Compound	Symmetry	System	Functional	Remark	Result
Cl₄LiTl	C2/m, No. 12	-	rVV10	-	incompressibility 20 GPa
CaYPd4Al2	P-6m2	(11-20) surface, 4.3 Å film	r2SCAN	doubtful	N(E) within ~0.2 eV of EF 0.546 states/eV per atom
AgAuCuSn	P2₁/m, No. 11	-	PET-OMAD-S (machine-learned potential)	-	Voigt–Reuss–Hill shear modulus 18.15 GPa; Hill-averaged Young's modulus 51.34 GPa; polycrystalline Poisson's ratio ν (Hill average) 0.415; isotropic aggregate VP 3.237 km/s; polycrystalline transverse sound velocity 1.236 km/s; elastic Debye temperature θD 162.3 K
Ge₂LaRu₂	I4/mmm, No. 139	(100) slab, 4.3 Å film	WC	-	N(E) within ~0.2 eV of EF 1.034 states/eV per atom